Computed values

gaseous Re(NMe2) (name: (dimethylamido)rhenium) was studied in PBE0-D3(BJ)//ωB97X-D3(BJ) (remark: not checked against measurements; includes a large, rough spin-orbit shift), where its anion vertical detachment energy equals 0.72 eV.
Within PBE0-D3(BJ)//ωB97X-D3(BJ), the gas-phase dissociative ionization e⁻ + SnCl2(NMe2)2 → SnCl(NMe2)2⁺ + Cl + 2 e⁻ (remark: not checked against measurements; a ground state's spin is unsure) is found to have a reaction threshold energy from thermochemistry at 0 K of 10.58 eV.